DFT-LDA gives Gd2S3-type Y2O3 (remark: doubtful: it includes the strain energy of another functional's geometry) an energy relative to the Ia-3 phase of 49.15 meV atom⁻¹.